Simulation summary

DFT (PBE) gives P substituting for N in delta′-NbN (space group P63/mmc) (25% P) a lattice parameter along the a axis of 3.053 Å, a cell parameter along the c axis of 5.928 Å, an average of the 6 shortest interatomic distances from the doping site of 2.534 Å and a relative change in mean atomic volume of 11.60 %.
rSCAN gives the AlBN2 (11-20) surface (space group R3m) (8.6 Å thick film) an ionization energy of 5.31 eV.